First-principles data

SrTe, (110) film, about 9 Å thick, with Pb for the outermost Sr by HSE -> calculated direct gap Eg,dir 1.428 eV
Y2Re2AlSb (space group Amm2), (010) surface, 4.2 Å film by GGA-PBE (remark: doubtful: it includes the strain energy of another functional's geometry) -> surface energy σ 1.49 J m⁻²
monoclinic ordered AlAs0.75Sb0.25 (space group Cm), (0 1 0) slab, 6.2 Å slab by r²SCAN -> surface energy σ 0.81 J m⁻²
tetragonal PdPb2 (space group I4/mcm), (1 0 1) slab, 9.1 Å slab by GGA-PBE -> workfunction 3.92 eV
trigonal AuCuSn2 (space group P-3m1), gold-site mercury (Hg_Au), with 16.7% mercury by GGA-PBE (remark: doubtful: differences from other cells or methods may come from unequal k-meshes, smearings or other settings) -> near-Fermi-level density of states (DOS, window half-width ≈ 0.4 eV) 0.349 states/eV per atom
ThPt2Si2 (space group P4/nmm), (100) surface, 6.4 Å film by r²SCAN (remark: doubtful) -> near-Fermi-level density of states (DOS, window half-width ≈ 0.2 eV) 0.537 states/eV per atom
wurtzite ZnSe, (10-10) slab, 3.5 Å slab by GGA-PBE -> VBM depth below vacuum 5.76 eV; vs experimental value: ZnSe (phase not stated): ionisation energy 6.82 eV (photothreshold)
monoclinic SnGeSi4 (space group Cm), silicon-site indium (In_Si) (site 3 of 8), 1 in every 24 substituted by GGA-PBE (remark: doubtful: it includes the strain energy of another functional's geometry) -> energy of substitution 0.93 eV
rhombohedral ordered In0.8Al0.2Sb (space group R3m) by GGA-PBEsol -> V/N 33.5 Å^3/atom
trigonal ordered Ga0.5Al0.5B2N3 (space group P3m1), aluminum-site lead (Pb_Al), 1 in every 4 substituted by GGA-PBE -> total magnetization of the cell 1 Bohr magnetons, largest local spin magnetic moment μ_spin 0.299 Bohr magnetons
hexagonal ordered W0.5Mo0.5Te2 (space group P-6m2), tungsten-site indium (In_W), 1 in every 4 substituted by rev-vdW-DF2 -> length of lattice vector a 3.555 angstrom, c 14.53 angstrom, ⟨dNN⟩ (dopant site, 6-fold coordination) 2.962 angstrom, ΔV_atom/V_atom 3.896 %
monoclinic Ni2Cu3 (space group C2/m) by GGA-PBE -> minimum distance between any two atoms 2.515 angstrom
Sn3In (space group Pm-3m), neutral C interstitial, 32-atom cell by GGA-PBE -> largest atomic shift in the host crystal 0.398 angstrom
hexagonal Ta5NbN6 (space group P-62m), (10-10) slab, 13.5 Å slab by LDA -> workfunction 4.71 eV
chalcopyrite CuInTe2, (1 1 0) slab, 8.7 Å slab by RPBE -> VBM depth below vacuum 4.72 eV
monoclinic La4O4TeSe (space group P2/m) by GGA-PBEsol -> V/N 21.0 Å^3/atom